monoclinic SrTiRuO6 (P2)
functional: r2SCAN
Sr 4d partial density of states at the Fermi level per eV per Sr atom: 0.028
Ti 3d partial density of states at the Fermi level per eV per Ti atom: 0.047
Ru 4d partial density of states at the Fermi level per eV per Ru atom: 0.70
O 2p partial density of states at the Fermi level per eV per O atom: 0.18

monoclinic Sc2PtGe2 (C2/m)
functional: r2SCAN
Sc 3d partial density of states at the Fermi level per eV per Sc atom: 1.09
Pt 5d partial density of states at the Fermi level per eV per Pt atom: 0.24
Ge 4s partial density of states at the Fermi level per eV per Ge atom: 0.021
Ge 4p partial density of states at the Fermi level per eV per Ge atom: 0.24

tetragonal Ca2AgZn4Al3 (P-4m2)
functional: r2SCAN
Ca 3d partial density of states at the Fermi level per eV per Ca atom: 0.52
Ag 4d partial density of states at the Fermi level per eV per Ag atom: 0.070
Zn 3d partial density of states at the Fermi level per eV per Zn atom: 0.013
Al 3p partial density of states at the Fermi level per eV per Al atom: 0.64

tetragonal ZrRhPt6 (P4/mmm)
functional: r2SCAN
Zr 4d partial density of states at the Fermi level per eV per Zr atom: 0.19
Rh 4d partial density of states at the Fermi level per eV per Rh atom: 1.80
Pt 5d partial density of states at the Fermi level per eV per Pt atom: 0.78

tetragonal Pd8Au2As (P4/mmm)
functional: r2SCAN
Pd 4d partial density of states at the Fermi level per eV per Pd atom: 0.70
Au 5d partial density of states at the Fermi level per eV per Au atom: 0.24
As 4s partial density of states at the Fermi level per eV per As atom: 0.078
As 4p partial density of states at the Fermi level per eV per As atom: 0.37

tetragonal La3AgAl2 (P4/mmm)
functional: r2SCAN
La 5d partial density of states at the Fermi level per eV per La atom: 0.67
La 4f partial density of states at the Fermi level per eV per La atom: 0.081
Ag 4d partial density of states at the Fermi level per eV per Ag atom: 0.044
Al 3p partial density of states at the Fermi level per eV per Al atom: 0.32

MgAu2ZnGa (P3m1)
functional: r2SCAN
Au 5d partial density of states at the Fermi level per eV per Au atom: 0.050
Zn 3d partial density of states at the Fermi level per eV per Zn atom: 0.005
Ga 4s partial density of states at the Fermi level per eV per Ga atom: 0.052
Ga 4p partial density of states at the Fermi level per eV per Ga atom: 0.42

cubic HfCo4Ir (F-43m)
functional: r2SCAN
Hf 5d partial density of states at the Fermi level per eV per Hf atom: 0.68
Co 3d partial density of states at the Fermi level per eV per Co atom: 0.70
Ir 5d partial density of states at the Fermi level per eV per Ir atom: 0.39